DFT results

Within RPBE, the point defect $\mathrm{S_{N}}$ in rocksalt zirconium(III) nitride (Fm-3m, cubic) (remark: not checked against measurements) is found to have a V$_{rel}$ of 11.7 Å3, a dE_f/dε for biaxial strain in the (001) plane, tension positive of -271 meV/% and a ∂E$_{form}$/∂ε for [100] uniaxial loading with free lateral relaxation, tensile strain positive of -111 meV/%.
A Ga atom (bonded to 4 O at 1.77 to 1.93 Å) in low-density a-InGaZnO$_4$ (ρ = 5.24 g/cm³) (pristine, quenched model 7) was studied in r2SCAN (remark: such values missed their lab check; a learned potential made the glass), where its gallium-71 quadrupolar coupling C_Q equals 20.9 MHz and its η (EFG) equals 0.75.